First-principles data

According to MGGAC, a neutral Al vacancy (site 4 of 6) in Al6NP4As (Pm) (48-atom cell) (remark: doubtful: the moment doesn't fit the electron count, so bands are partly filled on this k-mesh) has a total magnetic moment per cell of 1.962 Bohr magnetons and a largest local spin magnetic moment μ_spin of 0.321 Bohr magnetons. At the r2SCAN level, a Rh-for-W substitution in wolframite-type MgWO₄ (#13) (1 in every 8 substituted) shows a total magnetic moment per cell of 3 Bohr magnetons and a largest local spin magnetic moment μ_spin of 1.174 Bohr magnetons. According to r²SCAN+rVV10, a Co-for-B substitution in h-BN (#194) (1 in every 24 substituted) (remark: doubtful) has a total magnetic moment per cell of 4 Bohr magnetons and a largest local spin magnetic moment μ_spin of 2.542 Bohr magnetons. According to PBEsol, a Zn-for-Al substitution (next to 6 Al, 4 Co and 4 Cu) in CoNi₂Cu₂Al₅ (#99) (1 in every 20 substituted) (remark: doubtful) has a total magnetic moment per cell of 1.517 Bohr magnetons. According to AM05, a neutral missing As atom (site 2 of 2) in Al₇P₅As₂ (#160) (supercell of 56 atoms) (remark: doubtful: the moment doesn't fit the electron count, so bands are partly filled on this k-mesh) has a total magnetic moment per cell of 0.778 Bohr magnetons and a largest local spin magnetic moment μ_spin of 0.044 Bohr magnetons. At the r²SCAN+D3(BJ) level, a Sr-for-La substitution in double perovskite NaLa₂RuO₆ (1 in every 8 substituted) (remark: not the ground state) shows a total magnetic moment per cell of 11 Bohr magnetons and a largest local spin magnetic moment μ_spin of 1.642 Bohr magnetons. According to PBEsol, a neutral missing Nb atom in Ba₂NbN₃ (#15) (supercell of 24 atoms) has a total magnetic moment per cell of 5 Bohr magnetons and a largest local spin magnetic moment μ_spin of 1.232 Bohr magnetons. According to r2SCAN, a neutral missing O atom in TlCoB₂O₆ (#148) (supercell of 30 atoms) has a total magnetic moment per cell of 10 Bohr magnetons and a largest local spin magnetic moment μ_spin of 2.891 Bohr magnetons. At the r²SCAN+rVV10 level, neutral interstitial Li in ScIn₂CrS₆ (#146) (supercell of 40 atoms) shows a total magnetic moment per cell of 13 Bohr magnetons and a largest local spin magnetic moment μ_spin of 2.993 Bohr magnetons. At the PBEsol level, a Bi-for-S substitution (site 2 of 3) in NaScP₂S₆ (#43) (1 in every 24 substituted) shows a total magnetic moment per cell of 1 Bohr magnetons and a largest local spin magnetic moment μ_spin of 0.264 Bohr magnetons. According to r2SCAN, Sr substituting for K in vacancy-ordered double perovskite K2TiCl6 (Fm-3m) (1 in 8) has a total magnetic moment per cell of 1 Bohr magnetons and a largest local spin magnetic moment μ_spin of 0.235 Bohr magnetons. According to r²SCAN+D3(BJ)-ATM, an Ir-for-Al substitution in AlAs (1 in every 27 substituted) (remark: doubtful) has a total magnetic moment per cell of 0.250 Bohr magnetons and a largest local spin magnetic moment μ_spin of 0.095 Bohr magnetons. At the MGGAC level, an Ag-for-Na substitution in juangodoyite Na₂CuC₂O₆ (#14) (1 in every 8 substituted) shows a total magnetic moment per cell of 4.001 Bohr magnetons and a largest local spin magnetic moment μ_spin of 0.693 Bohr magnetons. At the PBEsol level, a neutral missing Sb atom (site 5 of 7) in InGa₃Al₃Sb₇ (#1) (supercell of 28 atoms) (remark: doubtful) shows a total magnetic moment per cell of 0.333 Bohr magnetons and a largest local spin magnetic moment μ_spin of 0.045 Bohr magnetons. According to PBEsol, an O-for-F substitution in Na₂TiF₆ (#162) (1 in every 18 substituted) has a total magnetic moment per cell of 1 Bohr magnetons and a largest local spin magnetic moment μ_spin of 0.799 Bohr magnetons. At the r²SCAN+rVV10 level, a Cl-for-O substitution (site 4 of 4) in Na₄CoO₄ (#2) (1 in every 16 substituted) (remark: not the ground state) shows a total magnetic moment per cell of 19 Bohr magnetons and a largest local spin magnetic moment μ_spin of 3.063 Bohr magnetons.